At the GGA-PBEsol level, In6PAs2Sb3 (space group P3m1) shows a c44 of 20.37 GPa, a Poisson's ratio (Hill) of 0.301, a H_V (empirical estimate) of 3.400 GPa, an aggregate compressional wave velocity V_P of 3.778 km/s, a polycrystalline shear wave velocity of 2.016 km/s and an elastic Debye temperature θ_D of 213.8 K.
According to HSE06 hybrid DFT, monoclinic La3Na3S3Te2Se (space group Cm, No. 8) has a formation energy from the elements of -1.9 eV/atom.